Computed values

gaseous GeMe2(NMe2), name: (dimethylamido)dimethylgermanium / binary-encounter-Bethe (BEB) theory on G0W0 levels//ωB97X-D3(BJ) (remark: this method missed its lab check) / maximum total electron-impact ionization cross section 19.3 Å²
In-Ga-Zn oxide (amorphous, 1:4:1 metal atomic ratio), O atom (bonded to 2 In, 1 Ga and 1 Zn; 3.22 Å from the defect) at an O vacancy (charge +2; the missing O was bonded to 1 In, 2 Ga and 1 Zn; nearest metals In at 2.4 Å, Ga at 2.5 Å, Zn at 2.7 Å, Ga at 2.8 Å and Zn at 3.2 Å) / HSE06 on r²SCAN geometries (remark: such values missed their lab check; a learned potential made the glass; includes a lasting rearrangement of the glass) / ¹⁷O C_Q 2.01 MHz
β-Ga2O3, iron incorporated on the gallium sublattice, charge -1, spin 2, on the Ga site with 6 O at a mean 2.00 Å, about Cs symmetry, nucleus: Ga with 6 O at 1.89 to 2.11 Å, 3.04 Å from the atom with the most spin, mean of 2 alike / DD-PBE0 on HSE06 geometries / ⁶⁹Ga quadrupole coupling constant -8.02 MHz / Voronoi spin population of the atom -0.001 electrons
(In, La)-codoped w-AlN with In on 16.7% and La on 16.7% of cation sites, fully relaxed, single Al32In8La8N48 SQS / GGA-PBEsol (remark: the same calculation in r2SCAN+rVV10 missed its lab check) / piezoelectric coupling coefficient k_t^2 4.6 %